crystal; system; functional; remark; static permittivity perpendicular to c (at fixed strain); static permittivity along c (at fixed strain)
wurtzite Ga0.75Sc0.25N with B on 16.7% of the cation sites; stress-free, one quasi-random Ga28Sc12B8N48 cell; r2SCAN+rVV10; not checked against measurements; 11.57; 14.55
wurtzite-type Zn0.67Mg0.33O containing Hf at 4.17% of cation sites and charge-balancing cation vacancies at 4.17% of cation sites; zero external stress, random alloy modelled by one Zn28Mg16Hf2O48 SQS; r²SCAN; not checked against measurements; 7.28; 11.41
Ca-Si co-doped wurtzite AlN with 16.7% Ca and 16.7% Si on the cation sites; (0001) film, -3% biaxial strain, one Al32Ca8Si8N48 SQS; LDA; not checked against measurements; 9.12; 10.87
Be-Si co-doped wurtzite AlN with 12.5% Be and 12.5% Si on the cation sites; zero external stress, random alloy modelled by one Al36Be6Si6N48 SQS; GGA-PBEsol; -; 8.90; 10.57
wurtzite Ga0.75Sc0.25N with La on 16.7% of the cation sites; stress-free, one quasi-random Ga28Sc12La8N48 cell; LDA; not checked against measurements; 14.34; 17.61
wurtzite Al0.75Sc0.25N with Zr on 6.25% of the cation sites and compensating vacancies on 2.08% of the cation sites; (0001) film at +1% biaxial strain, one quasi-random Al32Sc12Zr3N48 cell; r²SCAN; not checked against measurements; 9.83; 15.83
wurtzite Al0.75Sc0.25N with Ti on 8.33% of the cation sites and C on 8.33% of the anion sites; stress-free, one quasi-random Al32Sc12Ti4C4N44 cell; GGA-PBEsol; -; 10.74; 15.88
Ca-V co-doped wurtzite AlN with 8.33% Ca and 4.17% V on the cation sites; zero external stress, random alloy modelled by one Al42Ca4V2N48 SQS; LDA; -; 9.21; 11.12
wz-AlN with a cation-site Y concentration of 16.7%; (0001) film, +3% biaxial strain, one Al40Y8N48 SQS; GGA-PBEsol; not checked against measurements; 10.25; 13.27
sulfur-substituted Zn0.67Mg0.33O in the wurtzite structure at an anion-site concentration of 4.17%; zero external stress, random alloy modelled by one Zn32Mg16O46S2 SQS; LDA; not checked against measurements; 7.73; 8.75
wurtzite AlN with Hf on 12.5% of the cation sites and compensating vacancies on 4.17% of the cation sites; stress-free, one quasi-random Al40Hf6N48 cell; GGA-PBEsol; -; 9.05; 14.00
wurtzite AlN with Mg on 25% of the cation sites and Zr on 25% of the cation sites; stress-free, one quasi-random Al24Mg12Zr12N48 cell; r²SCAN; -; 10.10; 15.76